Computed values

According to r2SCAN, the (110) facet of tetragonal FeNi₈ (I4/mmm) has a work function of 4.8 eV.